Task: estimate the rev-vdW-DF2 result for In5Ga3Se8 (P3m1).
Answer: formation energy -0.49 eV per atom

Q: What does PBE+D3(BJ) give for cubic ZrSe₂ (zirconium(IV) selenide) (Pa3̄)?
A: The formation energy is -1.07 eV per atom.

Q: What does PBE give for hexagonal CrFeNi₂P₂ (P6̄2m) (+3% (0001) biaxial strain, out-of-plane dimension fixed)?
A: The N(E) within ~0.4 eV of EF is 0.754 states/eV per atom, the spin polarization around the Fermi energy is -22.77 %, the largest on-site spin moment is 2.558 μ_B and the average in-plane stress (σxx + σyy)/2 (tensile > 0) is 8.732 GPa.

Task: estimate the PBE result for rhombohedral Hf₆Mn₈Fe₈Si₇ (R3m).
Answer: largest on-site spin moment 2.010 μ_B